Calculated properties

With r2SCAN+rVV10, we obtain for Bi(SeO3)Cl (space group Pnma) a theoretical least direct gap of 4.04 eV. With DFT-r2SCAN, we obtain for Ni8GaAl (space group P63/mmc) a shear modulus of 84 GPa and a Young's modulus of 222 GPa. With r2SCAN+rVV10, we obtain for B5AsP4 (space group C2221) a density of 3.50 g/cm³, an energy above competing phases of 9 meV/atom and a cohesive energy of 5.29 eV/atom. With r2SCAN+rVV10, we obtain for AgGaP2S6 (space group P312) an energy of formation of -0.40 eV/atom.